Computed values

InGaZnO₄ (amorphous, low density, 5.53 g/cm³), O atom (neighbours Ga at 1.80 Å (which has 4 O), Zn at 2.06 Å (4 O), In at 2.17 Å (6 O)), melt-quench model no. 1, without defects
functional: r²SCAN
remark: not checked against measurements; a learned potential made the glass
ΔEB(O 1s, initial state) with respect to the pristine-film O average: -0.13 eV